{"formula": "amorphous In-Ga-Zn-O (In:Ga:Zn = 2:1:1)", "case": "O atom (neighbours Ga at 1.86 Å (which has 5 O), Zn at 1.87 Å (4 O), In at 2.05 Å (5 O); 2.51 Å from the defect) at an O vacancy (charge +2; the missing O was bonded to 2 In and 2 Zn; nearest metals Zn at 2.2 Å, Zn at 2.4 Å, In at 2.5 Å, In at 2.7 Å and Ga at 2.9 Å), broadening of 1 eV, energy axis shifted so the ZnO peak matches experiment", "xc": "r²SCAN with half a core hole", "remark": "not checked against measurements; a learned potential made the glass; includes a lasting rearrangement of the glass", "peak cross-section of the O K-edge absorption (1st of 4 peaks) [Mb]": 0.77, "peak cross-section of the O K-edge absorption (2nd of 4 peaks) [Mb]": 1.06, "peak cross-section of the O K-edge absorption (3rd of 4 peaks) [Mb]": 0.71, "peak cross-section of the O K-edge absorption (4th of 4 peaks) [Mb]": 0.63}
{"formula": "amorphous In-Ga-Zn oxide (In:Ga:Zn = 1:2:1)", "case": "O atom (neighbours Ga at 1.85 Å (which has 4 O), Ga at 1.87 Å (4 O), In at 2.14 Å (5 O)), defect-free, quenched sample 1, 1 eV broadening, energy scale calibrated to ZnO's measured peak", "xc": "r²SCAN with a full core hole", "remark": "not checked against measurements; a learned potential made the glass", "peak cross-section of the O K-edge absorption (the only peak) [Mb]": 1.45}
{"formula": "amorphous In-Ga-Zn-O (In:Ga:Zn = 10:1:1)", "case": "O atom (neighbours In at 2.08 Å (which has 5 O), In at 2.11 Å (6 O), In at 2.16 Å (6 O)), defect-free, melt-quenched sample 2, broadened by 1 eV, energy scale aligned to the experimental peak of ZnO", "xc": "r²SCAN with a full core hole", "remark": "not checked against measurements; a learned potential made the glass", "peak cross-section of the O K-edge absorption (1st of 2 peaks) [Mb]": 0.94, "peak cross-section of the O K-edge absorption (2nd of 2 peaks) [Mb]": 0.89}
{"formula": "amorphous In-Ga-Zn-O (In:Ga:Zn = 4:1:1)", "case": "O atom (neighbours Ga at 1.86 Å (which has 4 O), Zn at 2.12 Å (4 O), In at 2.16 Å (5 O), Zn at 2.18 Å (4 O); 2.54 Å from the defect) at an O vacancy (charge +2; the missing O was bonded to 1 In, 1 Ga and 2 Zn; nearest metals In at 2.3 Å, Zn at 2.4 Å, Zn at 2.5 Å, Ga at 3.1 Å and Zn at 3.2 Å), broadening of 1 eV, energy axis shifted so the ZnO peak matches experiment", "xc": "r²SCAN with half a core hole", "remark": "not checked against measurements; a learned potential made the glass; includes a lasting rearrangement of the glass", "peak cross-section of the O K-edge absorption (the only peak) [Mb]": 1.39}
{"formula": "low-density amorphous InGaZnO4 (5.24 g/cm³)", "case": "O atom (neighbours Ga at 1.87 Å (which has 4 O), Zn at 1.90 Å (4 O), Zn at 1.91 Å (4 O)), defect-free, melt-quenched sample 4, broadened by 1 eV, energy scale aligned to the experimental peak of ZnO", "xc": "r²SCAN with a full core hole", "remark": "not checked against measurements; a learned potential made the glass", "peak cross-section of the O K-edge absorption (1st of 3 peaks) [Mb]": 1.03, "peak cross-section of the O K-edge absorption (2nd of 3 peaks) [Mb]": 0.95, "peak cross-section of the O K-edge absorption (3rd of 3 peaks) [Mb]": 0.48}
{"formula": "amorphous In-Ga-Zn-O (In:Ga:Zn = 1:1:4)", "case": "O atom (neighbours Zn at 1.95 Å (which has 4 O), Zn at 2.09 Å (4 O), Zn at 2.12 Å (5 O), In at 2.13 Å (5 O)), defect-free, melt-quenched sample 1, broadened by 1 eV, energy scale aligned to the experimental peak of ZnO", "xc": "r²SCAN with half a core hole", "remark": "not checked against measurements; a learned potential made the glass", "peak cross-section of the O K-edge absorption (the only peak) [Mb]": 1.41}
{"formula": "amorphous In-Ga-Zn-O (In:Ga:Zn = 2:2:1)", "case": "O atom (of a hydroxyl; neighbours Ga at 1.86 Å (which has 4 O), In at 2.31 Å (6 O), Zn at 2.39 Å (5 O); H at 0.973 Å; 0.97 Å from the defect) at interstitial H (charge +1; as a hydroxyl; nearest metals Ga at 2.4 Å, In at 2.5 Å, Zn at 2.8 Å, Ga at 2.9 Å and In at 3.4 Å), broadening of 1 eV, energy axis shifted so the ZnO peak matches experiment", "xc": "LAK with a full core hole on r²SCAN geometries", "remark": "not checked against measurements; a learned potential made the glass", "peak cross-section of the O K-edge absorption (1st of 3 peaks) [Mb]": 1.32, "peak cross-section of the O K-edge absorption (2nd of 3 peaks) [Mb]": 0.83, "peak cross-section of the O K-edge absorption (3rd of 3 peaks) [Mb]": 0.89}
{"formula": "amorphous In-Ga-Zn-O (In:Ga:Zn = 4:2:3)", "case": "O atom (neighbours Zn at 1.99 Å (which has 4 O), In at 2.20 Å (5 O), In at 2.21 Å (6 O), In at 2.28 Å (6 O)), defect-free, melt-quenched sample 4, broadened by 1 eV, energy scale aligned to the experimental peak of ZnO", "xc": "r²SCAN with a full core hole", "remark": "not checked against measurements; a learned potential made the glass", "peak cross-section of the O K-edge absorption (1st of 4 peaks) [Mb]": 0.89, "peak cross-section of the O K-edge absorption (2nd of 4 peaks) [Mb]": 0.68, "peak cross-section of the O K-edge absorption (3rd of 4 peaks) [Mb]": 1.05, "peak cross-section of the O K-edge absorption (4th of 4 peaks) [Mb]": 0.54}
{"formula": "amorphous indium gallium oxide with an atomic In:Ga ratio of 3:1", "case": "O atom (neighbours Ga at 1.82 Å (which has 4 O), In at 2.14 Å (5 O), In at 2.19 Å (5 O)), defect-free, melt-quenched sample 3, broadened by 1 eV, energy scale aligned to the experimental peak of ZnO", "xc": "r²SCAN with half a core hole", "remark": "not checked against measurements; a learned potential made the glass", "peak cross-section of the O K-edge absorption (1st of 3 peaks) [Mb]": 1.18, "peak cross-section of the O K-edge absorption (2nd of 3 peaks) [Mb]": 0.88, "peak cross-section of the O K-edge absorption (3rd of 3 peaks) [Mb]": 0.75}
{"formula": "amorphous In2O3 (a-In2O3)", "case": "O atom (neighbours In at 2.13 Å (which has 5 O), In at 2.15 Å (6 O), In at 2.51 Å (6 O), In at 2.54 Å (6 O); 1.97 Å from the defect) at an O vacancy (charge +2; the missing O was bonded to 4 In; nearest metals In at 2.0 Å, In at 2.4 Å, In at 2.5 Å, In at 2.7 Å and In at 3.2 Å), broadening of 1 eV, energy axis shifted so the ZnO peak matches experiment", "xc": "r²SCAN with a full core hole", "remark": "not checked against measurements; a learned potential made the glass; includes a lasting rearrangement of the glass", "peak cross-section of the O K-edge absorption (1st of 3 peaks) [Mb]": 1.37, "peak cross-section of the O K-edge absorption (2nd of 3 peaks) [Mb]": 0.69, "peak cross-section of the O K-edge absorption (3rd of 3 peaks) [Mb]": 0.48}
{"formula": "amorphous In-Zn oxide (In:Zn = 1:3)", "case": "O atom (neighbours In at 2.04 Å (which has 5 O), Zn at 2.04 Å (4 O), Zn at 2.05 Å (5 O), Zn at 2.43 Å (5 O), Zn at 2.45 Å (5 O)), defect-free, quenched sample 2, 1 eV broadening, energy scale calibrated to ZnO's measured peak", "xc": "r²SCAN with half a core hole", "remark": "not checked against measurements; a learned potential made the glass", "peak cross-section of the O K-edge absorption (the only peak) [Mb]": 1.06}
{"formula": "amorphous indium gallium oxide with an atomic In:Ga ratio of 1:1", "case": "O atom (of a hydroxyl; neighbours Ga at 1.88 Å (which has 4 O), Ga at 2.12 Å (5 O), In at 2.39 Å (6 O); H at 0.999 Å; 1.0 Å from the defect) at interstitial H (charge +1; as a hydroxyl; nearest metals Ga at 2.3 Å, Ga at 2.3 Å, Ga at 2.5 Å, Ga at 2.9 Å and In at 3.2 Å), broadening of 1 eV, energy axis shifted so the ZnO peak matches experiment", "xc": "LAK with a full core hole on r²SCAN geometries", "remark": "not checked against measurements; a learned potential made the glass", "peak cross-section of the O K-edge absorption (1st of 3 peaks) [Mb]": 0.80, "peak cross-section of the O K-edge absorption (2nd of 3 peaks) [Mb]": 1.30, "peak cross-section of the O K-edge absorption (3rd of 3 peaks) [Mb]": 1.17}
{"formula": "amorphous In-Ga-Zn oxide (In:Ga:Zn = 5:1:3)", "case": "O atom (neighbours Ga at 1.82 Å (which has 4 O), Ga at 1.83 Å (4 O), Zn at 2.05 Å (5 O)), defect-free, quenched sample 2, 1 eV broadening, energy scale calibrated to ZnO's measured peak", "xc": "LAK with a full core hole on r²SCAN geometries", "remark": "not checked against measurements; a learned potential made the glass", "peak cross-section of the O K-edge absorption (the only peak) [Mb]": 1.38}
{"formula": "amorphous In-Ga-Zn oxide (In:Ga:Zn = 1:3:6)", "case": "O atom (neighbours Ga at 1.83 Å (which has 4 O), Zn at 1.95 Å (4 O), Zn at 1.95 Å (4 O)), defect-free, quenched sample 3, 1 eV broadening, energy scale calibrated to ZnO's measured peak", "xc": "r²SCAN with half a core hole", "remark": "not checked against measurements; a learned potential made the glass", "peak cross-section of the O K-edge absorption (1st of 2 peaks) [Mb]": 1.30, "peak cross-section of the O K-edge absorption (2nd of 2 peaks) [Mb]": 0.58}
{"formula": "amorphous In-Ga-Zn oxide (In:Ga:Zn = 1:1:2)", "case": "O atom (neighbours Zn at 1.92 Å (which has 5 O), Ga at 2.06 Å (6 O), Zn at 2.08 Å (4 O), In at 2.12 Å (6 O)), defect-free, quenched sample 2, 1 eV broadening, energy scale calibrated to ZnO's measured peak", "xc": "LAK with a full core hole on r²SCAN geometries", "remark": "not checked against measurements; a learned potential made the glass", "peak cross-section of the O K-edge absorption (1st of 3 peaks) [Mb]": 1.12, "peak cross-section of the O K-edge absorption (2nd of 3 peaks) [Mb]": 0.86, "peak cross-section of the O K-edge absorption (3rd of 3 peaks) [Mb]": 0.44}
{"formula": "amorphous In-Ga-Zn-O (In:Ga:Zn = 3:1:2)", "case": "O atom (neighbours Ga at 1.95 Å (which has 5 O), In at 2.05 Å (5 O), In at 2.15 Å (6 O), In at 2.35 Å (4 O); 2.9 Å from the defect) at an O vacancy (charge 0; the missing O was bonded to 3 In and 1 Zn; nearest metals Zn at 1.6 Å, In at 1.9 Å, In at 2.5 Å, In at 2.9 Å and In at 3.1 Å), broadening of 1 eV, energy axis shifted so the ZnO peak matches experiment", "xc": "r²SCAN with half a core hole", "remark": "not checked against measurements; a learned potential made the glass; it may ionize in a larger cell", "peak cross-section of the O K-edge absorption (1st of 3 peaks) [Mb]": 0.86, "peak cross-section of the O K-edge absorption (2nd of 3 peaks) [Mb]": 1.00, "peak cross-section of the O K-edge absorption (3rd of 3 peaks) [Mb]": 0.90}
{"formula": "amorphous In-Ga-Zn-O (In:Ga:Zn = 3:1:1)", "case": "O atom (neighbours In at 2.09 Å (which has 5 O), In at 2.11 Å (6 O), In at 2.14 Å (6 O)), defect-free, melt-quenched sample 4, broadened by 1 eV, energy scale aligned to the experimental peak of ZnO", "xc": "r²SCAN with a full core hole", "remark": "not checked against measurements; a learned potential made the glass", "peak cross-section of the O K-edge absorption (1st of 2 peaks) [Mb]": 0.96, "peak cross-section of the O K-edge absorption (2nd of 2 peaks) [Mb]": 0.96}
{"formula": "amorphous Ga2O3 (a-Ga2O3)", "case": "O atom (neighbours Ga at 1.86 Å (which has 5 O), Ga at 1.89 Å (4 O), Ga at 1.91 Å (5 O); 2.31 Å from the defect) at an O vacancy (charge +2; the missing O was bonded to 4 Ga; nearest metals Ga at 1.9 Å, Ga at 2.1 Å, Ga at 2.4 Å, Ga at 2.6 Å and Ga at 3.1 Å), broadening of 1 eV, energy axis shifted so the ZnO peak matches experiment", "xc": "r²SCAN with half a core hole", "remark": "not checked against measurements; a learned potential made the glass", "peak cross-section of the O K-edge absorption (1st of 3 peaks) [Mb]": 1.27, "peak cross-section of the O K-edge absorption (2nd of 3 peaks) [Mb]": 1.13, "peak cross-section of the O K-edge absorption (3rd of 3 peaks) [Mb]": 0.51}
{"formula": "amorphous indium zinc oxide with an atomic In:Zn ratio of 1:1", "case": "O atom (of a hydroxyl; neighbours In at 2.12 Å (which has 5 O), In at 2.16 Å (5 O), Zn at 2.46 Å (5 O); H at 1.040 Å; 1.04 Å from the defect) at interstitial H (charge +1; as a hydroxyl; nearest metals Zn at 2.4 Å, In at 2.5 Å, Zn at 2.6 Å, In at 2.7 Å and Zn at 2.7 Å), broadening of 1 eV, energy axis shifted so the ZnO peak matches experiment", "xc": "LAK with a full core hole on r²SCAN geometries", "remark": "not checked against measurements; a learned potential made the glass; includes a lasting rearrangement of the glass", "peak cross-section of the O K-edge absorption (1st of 4 peaks) [Mb]": 0.63, "peak cross-section of the O K-edge absorption (2nd of 4 peaks) [Mb]": 0.69, "peak cross-section of the O K-edge absorption (3rd of 4 peaks) [Mb]": 1.56, "peak cross-section of the O K-edge absorption (4th of 4 peaks) [Mb]": 0.41}
{"formula": "amorphous In-Ga-Zn-O (In:Ga:Zn = 2:1:2)", "case": "O atom (neighbours Ga at 1.83 Å (which has 4 O), Ga at 1.83 Å (4 O), In at 2.14 Å (6 O)), defect-free, melt-quenched sample 3, broadened by 1 eV, energy scale aligned to the experimental peak of ZnO", "xc": "r²SCAN with half a core hole", "remark": "not checked against measurements; a learned potential made the glass", "peak cross-section of the O K-edge absorption (the only peak) [Mb]": 1.52}